ordered SiSe$_{0.75}$S$_{0.25}$ (space group C2) was studied in r2SCAN+rVV10, where its mean atomic volume equals 25.7 Å³ per atom.
A neutral Zn vacancy defect (site 1 of 2) in ordered Cd$_{0.375}$Hg$_{0.375}$Zn$_{0.25}$Se (space group Cmm2) (32-atom cell) was studied in DFT-PBEsol, where its calculated maximum gap around the Fermi energy equals 0.263 eV and its calculated highest occupied to lowest unoccupied eigenvalue gap equals 0.000 eV.
Within DFT-HSE06, a neutral Ga self-interstitial in Cr$_3$GaTiSe$_8$ (space group R3m) (26-atom cell, from the pure elements) (remark: doubtful: it includes the strain energy of another functional's geometry) is found to have an E$_f$ of 0.94 eV.
Within DFT (LDA), a Zr$_2$N(10$\bar{1}$0) slab (space group P$\bar{3}$m1) (5.6 Å film) (remark: doubtful: it includes the strain energy of another functional's geometry) is found to have a γ$_{surf}$ of 2.62 J/m².